Crystal & Space group & Theory & Result \\
\hline
AlZn2AsSe2 & P3m1, trigonal & r²SCAN+rVV10 & D_calc 4.80 g/cc; cohesion energy 3.35 eV/atom \\
AlLiRb2F6 & R-3m, rhombohedral & r²SCAN & D_calc 3.93 g/cc; E_compound − E_competing phases -23 meV per atom; cohesion energy 4.66 eV/atom \\